First-principles data

Calculations on C on Si's site in α-quartz SiO2 [P3221] (net spin 1 μB at charge +1 and 0 μB at charge 0) with r2SCAN (remark: one vibration describes it poorly; from an extrapolated curve; such values missed their lab check) yield a Huang–Rhys factor S for relaxation in charge state +1 from the geometry of charge state 0 of 50.

With HISS, we obtain for a W_Hf center in m-HfO2 (total spin moment of 2 μB in the -2 charge state and 1 μB in the -3 charge state, with a metastable structure in the -2 charge state) (remark: one charge is never the lowest (negative U); the same atoms are lower as another defect; one vibration describes it poorly; from an extrapolated curve; such values missed their lab check) a Huang–Rhys factor S for relaxation in charge state -3 from the geometry of charge state -2 of 95.